First-principles data

DFT-LDA gives Ti₂CrN (space group No. 166) (on the lattice of Zr2CrN) a net magnetization of 1.01 μ_B/atom.